According to r²SCAN with HSE06 band edges, C on O's site in alpha-Bi2O3 (P21/c) (site 4e at 0.28 0.2 0.21, in the growth that favours it most) (remark: further charges may be stable) has a formation energy in the +3 charge state with the Fermi level at the valence band maximum of -0.10 eV.
At the r²SCAN with HSE06 band edges level, Co on the Ta site in HoTaO4 (C2/c) (at the allowed chemical potentials that minimize its formation energy) shows a formation energy in the +2 charge state with the Fermi level at the valence band maximum of 0.52 eV.
At the r²SCAN with HSE06 band edges level, a Ta vacancy in LiTaO3 (Pnma) (at the allowed chemical potentials that minimize its formation energy) shows a formation energy in the -4 charge state with the Fermi level at the valence band maximum of 13.28 eV and a formation energy in the -5 charge state with the Fermi level at the valence band maximum of 15.05 eV.
At the r²SCAN with HSE06 band edges level, Al on the Zn site in ordered Mg0.25Cd0.5Zn0.25O (Imma) (at the allowed chemical potentials that minimize its formation energy) (remark: further charges may be stable) shows a formation energy in the 0 charge state with the Fermi level at the valence band maximum of 0.34 eV.